We ran r²SCAN on amorphous indium gallium zinc oxide (In:Ga:Zn = 1:3:6 in atomic ratio) with interstitial fluorine (fluoride site at q = -1, bond lengths F–Ga 1.99 Å and F–Zn 2.00 Å, E_F at the CBM, referenced to ½F₂) (remark: a learned potential made the glass; not checked against measurements; one site in one model) and found that its formation energy in charge state -1 is -3.33 eV.

When a Ga atom (with a share of the trapped electrons; neighbours O at 1.88, 1.91 and 2.07 Å; nearest metal In at 2.81 Å; 1.28 Å from the defect) at an O vacancy (charge 0; the missing O was bonded to 1 In and 3 Ga; nearest metals Ga at 1.3 Å, In at 2.2 Å, Ga at 2.4 Å, Ga at 3.0 Å and In at 3.5 Å) in amorphous In-Ga oxide (In:Ga = 1:5) is calculated with HSE06 on r2SCAN geometries (remark: such values missed their lab check; a learned potential made the glass), the ⁷¹Ga NMR quadrupolar coupling parameter C_Q is 34.7 MHz and the electric field gradient asymmetry parameter is 0.56.

We ran r2SCAN+rVV10 on the reaction SiH2Cl2(g) + H* → SiHCl2* + H2(g) (exchange with a surface group; the two bonds swap partners) at a surface Ge atom on Ge(110) surface with H termination (1.36 nm² simulation cell) (remark: not checked against measurements) and found that its adsorption energy of the reactant before it reacts (negative values mean binding) is -0.23 eV, its E(separated products) − E(separated reactants) is -0.35 eV, its energy of reaction from isolated reactants to adsorbed products, before any product desorbs is -0.39 eV and its E_des (product) is 0.04 eV.

When an O atom (bonded to 2 In and 1 Ga at 1.82 to 2.12 Å) in amorphous In-Ga-Zn oxide (In:Ga:Zn = 2:1:1) (defect-free, quenched sample 7) is calculated with r²SCAN (remark: such values missed their lab check; a learned potential made the glass; the sign means little, as η is near 1), the ¹⁷O QCC (C_Q) is -3.33 MHz and the electric field gradient asymmetry parameter is 0.96.

When the dissociation of adsorbed CH₃NC(CH₃)NCH₂ into adsorbed CH₃NC(CH₃)NCH and adsorbed H on the Ru/Si-terminated (110) surface of CsCl-type RuSi is calculated with r2SCAN+rVV10//rev-vdW-DF2 (remark: not checked against measurements), the reaction energy at infinite separation of the adsorbed species is 0.39 eV.

When V_Si near the SiO₂/Si(001) interface, model 3 (in the silicon, 3.4 Å away from interface 1) is calculated with HISS (remark: one site in one model; a nearby site is lower; a lower state of another sort isn't counted; includes a wider rearrangement of the stack; the same calculation in HSE06 missed its lab check), the (0/-1) charge transition level above the Si VBM is 1.13 eV.

When lone vanadium atom on a free-standing one-layer 1H-WS₂ membrane with one missing S atom in the top face is calculated with rev-vdW-DF2 on r2SCAN+rVV10 geometries (remark: the same calculation in r2SCAN+rVV10 missed its lab check), the binding energy at the global-minimum site with respect to the free atom, positive if bound is 4.09 eV, the relative energy of the permeation transition state (reference: isolated atom) is -0.05 eV, the relative energy of the deepest site (zero: adatom on pristine sheet) is -1.88 eV and the energy at the through-sheet saddle point with respect to an adatom on the defect-free sheet is 2.16 eV.

When Be/Hf co-doped zinc-blende AlN (4.17% Be and 4.17% Hf, as fractions of cation sites) (zero stress, one Al₄₄Be₂Hf₂N₄₈ special quasirandom structure (SQS)) is calculated with r2SCAN+rVV10, the effective coordination number of Al is 4.0, the mean bond length of aluminum atoms is 1.891 Å, the effective coordination number of Hf is 4.0, the mean bond length of hafnium atoms is 2.023 Å, the effective coordination number of Be is 3.9 and the mean bond length of beryllium atoms is 1.836 Å.

We ran RPBE//rev-vdW-DF2 on the reaction Al(acac)I* → Al(acac)* + I* on Al/Ir-terminated IrAl(110) (acac: acetylacetonate) (remark: DFT didn't follow the whole path; the top lies below the separated reactants or products) and found that its activation energy (E_a) relative to the adsorbed reactant state is -0.56 eV.

When gaseous RuH(CO)3 (name: tricarbonylhydridoruthenium) is calculated with binary-encounter-Bethe (BEB) theory on Hartree-Fock orbitals with an ωB97M-V threshold (remark: not checked against measurements; Hartree-Fock's electronic state may differ from DFT's), the total ionization cross section at an incident electron energy of 70 eV is 12.7 Å², the total ionization cross section at an incident electron energy of 100 eV is 13.0 Å², the total ionization cross section at an incident electron energy of 200 eV is 11.0 Å², the total ionization cross section at an incident electron energy of 500 eV is 6.87 Å² and the total ionization cross section at an incident electron energy of 1000 eV is 4.27 Å².

We ran r2SCAN + Landauer transport on the Σ17 symmetric tilt CSL boundary with GB plane (223) and rotation axis [11̄0] in fcc Ag (remark: this method missed its lab check; a lower structure may exist) and found that its RA is 0.163 fΩ m², its average electron reflection coefficient is 12.3 % and its Landauer conductance per unit cross-sectional area is 0.7574 ×10¹⁵ S/m².

When a C atom (in C3H9Al; bonded to 3 H and Al; C-Al 1.96 Å; one of 2 alike) of the adsorbed product of the step O-SiMe3* + Al2Me6 → O-Al2Me5* + SiMe4 (earlier: SiMe3(NMe2) binds at O-H and loses NMe2 as HNMe2) on hydroxylated α-cristobalite SiO₂(101) (single silanols, 4.9 OH/nm²) (surface concentration Γ = 0.61 nm⁻²) is calculated with PBEsol ΔSCF on r2SCAN+rVV10 geometries (remark: not checked against measurements; the product may have lower forms), the core-level C 1s binding-energy shift (relative to C bonded to 3 H and Al in gaseous Al2Me6) is -0.22 eV.

We ran r2SCAN+rVV10 on the reaction Si-O + H2 → Si-H + H-O of one molecule with one Si-O bond in carbon-doped oxide (SiCOH) with one CH3 per Si (amorphous Si₂₂C₂₂O₃₃H₆₆ model) (site selected as typical, Si–O distance 1.63 Å, first shell of 3 O and 1 C for the attacked Si and 2 Si for the leaving O, Si–O–Si = 133°) (remark: this method missed its lab check on reaction energies; the glass is a bond-switching model) and found that its ΔE_rxn (vs. free molecule + empty glass, negative = favourable) is 1.21 eV.

We ran r²SCAN on a pair made of an aluminum dopant on a germanium site and a hydrogen interstitial defect in tetragonal GeO₂ (charge 0, atom: Al with 6 O at 1.82 to 1.99 Å, part of the defect) and found that its ground-state partial charge on aluminum from Bader analysis is 2.53 e.

We ran PBEsol ΔSCF on r2SCAN+rVV10 geometries on a C atom (bonded to H and 2 N) of gaseous N,N'-diisopropylformamidine (HiPr-fmd) (free molecule) and found that its binding energy E_b of the carbon 1s level with respect to the vacuum level on a scale anchored to one measured peak is 291.83 eV and its E_B(C 1s) − E_B(C 1s of C bonded to 4 H in gas-phase CH₄) is 0.99 eV.

When an Al atom (in C2H6Al; bonded to 2 C, and to 2 O of the surface) of reacted AlMe3 (split into C2H6Al (on O and Zn) and CH3 (on In)) on bare amorphous InGaZnO4 (coverage 0.86 per nm²) is calculated with HSE06 ΔSCF on r2SCAN+rVV10 geometries (remark: not checked against measurements; one small patch, and a learned potential made the glass; other products may be lower), the Al 2p3/2 chemical shift referenced to Al bonded to 3 C in trimethylaluminum (TMA) vapor is 0.05 eV.

We ran harmonic transition-state theory on rev-vdW-DF2 on the reaction Mo((CH3)3CN)(N(CH3)2)* → Mo((CH3)3CN)* + N(CH3)2* on Mo(110) (remark: this method missed its lab check on barriers; a bond is so stretched that an adsorbate may be little more than its pieces; a ligand is bound by another atom than usual) and found that its log10(k_rev/s⁻¹) at 300 °C, per site at unit coverages is 6.0.

We ran ωB97M-V//ωB97X-D3(BJ) on gaseous AlH2(CF3) (name: dihydrido(trifluoromethyl)aluminium) and found that its hole-orbital RMS radius (vertical ionisation) is 1.8 Å.

We ran BEEF-vdW on rev-vdW-DF2 geometries on an ordered monolayer of the thiol C11H24S (R-SH → RS* + ½ H2, R = undecyl) on unmodified TiN (100) surface (coverage 4.48 molecules nm⁻², 2 per surface cell) (remark: this kind of calculation missed its lab check; such changes were mostly too negative) and found that its ΔΦ is 1.02 eV.

We ran LDA on wurtzite GaN with Be on 12.5% of the cation sites and compensating vacancies on 4.17% of the N sites (stress-free, one quasi-random Ga42Be6N46 cell, lowest unconstrained path found for polarization reversal in 48 formula units) (remark: not checked against measurements) and found that its polarization reversal barrier is 99.8 meV per formula unit.

When initially bare AlN(10-10), after adsorbing 8.6 H per nm² (0.93 nm² cell) is calculated with r2SCAN+rVV10 (remark: from a provisional projection), the initial mean ICOHP of intact N–Al backbonds, surface N later bonded to 1 added H is -6.81 eV and the back-bond strength as mean ICOHP after modification, intact N–Al bonds of surface N bonded to 1 added H is -5.46 eV.

We ran scalar-relativistic MP2 on a free pair of neutral beryllium and oxygen atoms (head-on approach along the lowest potential curve found, at the stated c.m. energy) (remark: not checked against measurements) and found that its distance of closest approach at 1000 eV is 0.1801 Å.

We ran scalar-relativistic PBE0 on a free pair of neutral sodium and rubidium atoms (lowest-energy state found, with respect to the isolated atoms) (remark: not checked against measurements) and found that its interaction energy at a separation of 1.8 Å is 5.108 eV, its interaction energy at a separation of 2 Å is 2.667 eV, its interaction energy at a separation of 2.2 Å is 1.398 eV, its interaction energy at a separation of 2.4 Å is 0.667 eV, its interaction energy at a separation of 2.6 Å is 0.200 eV and its interaction energy at a separation of 2.8 Å is -0.117 eV.

We ran B2GP-PLYP-D3(BJ)//ωB97X-D3(BJ) on the reaction ZrCl₃I(g) + e⁻ → ZrCl₃⁻(g) + I(g) (remark: not checked against measurements; a ground state's spin is unsure; spin-contaminated) and found that its 0 K thermochemical threshold energy is 2.26 eV.

When electron-induced ion-pair dissociation of gaseous C₂H₄ into CH₂⁺ and CH₂⁻ (parent molecule: ethylene) is calculated with ωB97M-V//ωB97X-D3(BJ) (remark: not checked against measurements), the 0 K thermochemical threshold energy is 17.08 eV.

When tetragonal (P42/nmc) Hf0.5Zr0.5O2 with Ti on 6.25% of the cation sites (clamped to the polar phase's (111) plane at -3% biaxial strain, in its own lowest orientation, one quasi-random Hf15Zr15Ti2O64 cell) is calculated with r2SCAN+rVV10 (remark: the tetragonal cell is distorted, and is tetragonal only on average), the mean Born dynamical charge of Ti is 5.11 e, the mean Born dynamical charge of Hf is 5.13 e, the mean Born dynamical charge of Zr is 5.23 e and the mean Born dynamical charge of O is -2.59 e.

We ran r2SCAN+rVV10 on rev-vdW-DF2 geometries on an ordered monolayer of the amine C18H39N (R-NH2 → RNH2*, R = octadecyl) on unmodified Cu₂O (111) surface (coverage 4.84 molecules nm⁻², 3 per surface cell) (remark: not checked against measurements; a non-stoichiometric surface may be more stable; not every molecule is bonded to the surface; includes a rearrangement of the surface) and found that its SAM formation energy per molecule vs the unfunctionalized surface and gas-phase precursor (negative if exothermic) is -2.77 eV.

When an O atom (bonded to 2 In and 2 Zn; 3.39 Å from the defect) at an O vacancy holding two H (charge 0; as two H on metals; the missing O was bonded to 2 In and 2 Zn; nearest metals In at 2.1 Å, Zn at 2.2 Å, Zn at 2.3 Å, In at 2.3 Å and Zn at 3.3 Å) in amorphous In-Zn oxide (In:Zn = 2:1) is calculated with r²SCAN (remark: not checked against measurements; a learned potential made the glass; with the core hole its sign may differ), the O 1s binding energy shift in the initial-state approximation, relative to the O mean in the pristine film is -0.29 eV and the change in the atom's initial-state O 1s binding energy on introducing the defect is 0.08 eV.

When Be/Ti co-substituted wurtzite GaN with cation-site fractions of 8.33% Be and 8.33% Ti (zero external stress, random alloy modelled by one Ga₄₀Be₄Ti₄N₄₈ SQS, no domain walls) is calculated with LDA (remark: the same calculation in r2SCAN+rVV10 missed its lab check), the piezoelectric coefficient d33 is 3.1 pm/V, the piezoelectric coefficient d31 is -1.5 pm/V, the piezoelectric coefficient d15 is -2.7 pm/V and the d33,f piezo coefficient of a clamped thin film (c-axis direction) is 2.24 pm/V.

When EtSH adsorbed on Si0.5Ge0.5(100)-(2×1), with one Cl on each dimer atom (molecularly adsorbed at 0.82 per nm²) is calculated with rev-vdW-DF2//r2SCAN+rVV10 (remark: not checked against measurements; one random arrangement of the alloy), the E_ads (negative for stable adsorption) is -0.22 eV.

We ran HISS on an iron interstitial defect in 4H-SiC in P6₃mc, #186 (μ_tot(q = +2) = 2 μB, μ_tot(q = +1) = 3 μB, q = +2 in a metastable atomic configuration) (remark: a lower electronic state was found; such values missed their lab check) and found that its E(q = +2, R_eq of q = +1) − E(q = +2, R_eq of q = +2) is 0.46 eV, its S_HR in charge state +2, from the geometry of charge state +1 is 7.4, its effective phonon energy ħΩ in charge state +2, along the +2/+1 configuration coordinate is 57 meV, its E(q = +1, R_eq of q = +2) − E(q = +1, R_eq of q = +1) is 0.46 eV, its S_HR in charge state +1, from the geometry of charge state +2 is 7.5 and its effective phonon energy ħΩ in charge state +1, along the +2/+1 configuration coordinate is 55 meV.

We ran r2SCAN on r2SCAN+rVV10 geometries on the reaction Si-C + H2O → Si-OH + H-C of one molecule with one Si-C bond in a-SiOC (9 at.% C, H-free, Si₄₂C₁₀O₆₄ supercell) (at a representative 1.89 Å Si–C bond, with the attacked Si coordinated by 3 O and 1 C, and the leaving C by 4 Si at 107°, 114° and 117° to that bond) (remark: the same calculation in r2SCAN+rVV10 missed its lab check on reaction energies; the glass is a bond-switching model) and found that its ΔE_rxn (vs. free molecule + empty glass, negative = favourable) is 0.96 eV.